1. YSc2In3S6 (C2/m): PBEsol lowest zone-center optical phonon frequency (negative if imaginary) 17.62 1/cm
2. Ga3Al2P2Sb3 (R3m), +1% biaxial strain in the (0001) plane: HISS lowest zone-center optical phonon frequency (negative if imaginary) 41.26 1/cm
3. WAs$_2$ (C2/m): CHGNet 0.3.0 (machine-learned potential) lowest zone-center optical phonon frequency (negative if imaginary) 73.08 1/cm
4. Ge$_5$HfN$_8$ (R$\bar{3}$m): PBEsol lowest zone-center optical phonon frequency (negative if imaginary) 77.36 1/cm
5. PtCo$_4$Pd (P2/m), cell parameters taken from MnCo$_4$Pd: PET-OMat-S (machine-learned potential) lowest zone-center optical phonon frequency (negative if imaginary) 87.57 1/cm
6. WAlSe$_4$ (C2/m): HSE06 lowest zone-center optical phonon frequency (negative if imaginary) 55.79 1/cm
7. Sn4SSe2Te (P2/m): SevenNet-0 (machine-learned potential) lowest zone-center optical phonon frequency (negative if imaginary) -65.81 1/cm
8. CsKIn2Pb2 (P4mm): MACE-MPA-0 (machine-learned potential) lowest zone-center optical phonon frequency (negative if imaginary) 36.68 1/cm
9. Au$_3$Ag (Pmm2), P = 4.5 GPa: r2SCAN lowest zone-center optical phonon frequency (negative if imaginary) 48.75 1/cm
10. α-As2Te3 (C2/m), +2% biaxial strain in the (001) plane: HSE06+D3 lowest zone-center optical phonon frequency (negative if imaginary) 38.25 1/cm
11. VRh4 (I4/m): r2SCAN lowest zone-center optical phonon frequency (negative if imaginary) 146.2 1/cm
12. HgGe$_2$Sn$_2$Te$_5$ (Imm2): PET-OMAD-S (machine-learned potential) lowest zone-center optical phonon frequency (negative if imaginary) -66.04 1/cm
13. Sc$_4$PdNi$_2$Cu (R$\bar{3}$m), applied [0001]–[1$\bar{1}$00] shear of +1.5%: PBEsol lowest zone-center optical phonon frequency (negative if imaginary) 73.34 1/cm
14. Sb4Se3 (R-3m), at 1 GPa: rVV10 lowest zone-center optical phonon frequency (negative if imaginary) 32.77 1/cm
15. SrV2PdO8 (P-3): r²SCAN+D3(BJ)-ATM lowest zone-center optical phonon frequency (negative if imaginary) 64.42 1/cm, average high-frequency dielectric constant 5.421, static refractive index n(0) averaged over directions 2.328, refractive index difference n$_e$ − n$_o$ -0.229
16. PdNO$_2$Br$_6$ (Cmmm), P = 1.5 GPa: r²SCAN+D3(BJ) lowest zone-center optical phonon frequency (negative if imaginary) -53.53 1/cm
17. HfCu$_4$Al$_3$ (P4/mmm): PET-OMat-S (machine-learned potential) lowest zone-center optical phonon frequency (negative if imaginary) 63.00 1/cm
18. TaAl$_2$Cu (P4/mmm): SevenNet-l3i5 (machine-learned potential) lowest zone-center optical phonon frequency (negative if imaginary) 81.75 1/cm
19. CdMn$_4$Se$_4$Te (Cm): MACE-MPA-0 (machine-learned potential) (remark: not the ground state) lowest zone-center optical phonon frequency (negative if imaginary) 39.95 1/cm
20. InGa$_2$P$_2$Bi (Cm): PET-OMAD-S (machine-learned potential) lowest zone-center optical phonon frequency (negative if imaginary) 49.70 1/cm
21. GaB$_3$Sb$_2$As$_2$ (Cm): PET-OMAD-S (machine-learned potential) lowest zone-center optical phonon frequency (negative if imaginary) 68.88 1/cm
22. Hg$_2$TiSe$_2$S$_2$ (Fmm2): r2SCAN lowest zone-center optical phonon frequency (negative if imaginary) 20.46 1/cm
23. cubic SrFeO$_3$, +4.5% uniaxial strain parallel to [001]: vdW-DF lowest zone-center optical phonon frequency (negative if imaginary) -86.40 1/cm
24. In$_3$Sn$_2$ (P$\bar{3}$m1): LDA lowest zone-center optical phonon frequency (negative if imaginary) 49.58 1/cm
25. VHf$_2$MoC$_4$ (Pmmm): MACE-MPA-0 (machine-learned potential) lowest zone-center optical phonon frequency (negative if imaginary) -65.31 1/cm
26. KZn2AlS4 (I-42m, #121): PBEsol lowest zone-center optical phonon frequency (negative if imaginary) 70.21 1/cm, average high-frequency dielectric constant 5.441, static refractive index n(0) averaged over directions 2.333, refractive index difference n$_e$ − n$_o$ -0.164
27. PbSnS$_2$ (R3m): HSE06 lowest zone-center optical phonon frequency (negative if imaginary) 41.46 1/cm
28. HfNiCuIn (F-43m), -2% biaxial strain in the (001) plane: PBEsol lowest zone-center optical phonon frequency (negative if imaginary) 133.9 1/cm
29. CuAg2In (I4/mmm): PBEsol lowest zone-center optical phonon frequency (negative if imaginary) 85.80 1/cm
30. SrAu2GaSn (Imm2): HSE03 lowest zone-center optical phonon frequency (negative if imaginary) 40.96 1/cm
31. Li$_2$H$_4$O$_2$BrI (Pmm2), -0.5% uniaxial strain parallel to [001]: LDA lowest zone-center optical phonon frequency (negative if imaginary) 48.74 1/cm, average high-frequency dielectric constant 3.411, static refractive index n(0) averaged over directions 1.847
32. MgZnSe2 (P3m1): PBEsol lowest zone-center optical phonon frequency (negative if imaginary) 50.13 1/cm, average high-frequency dielectric constant 6.013, static refractive index n(0) averaged over directions 2.452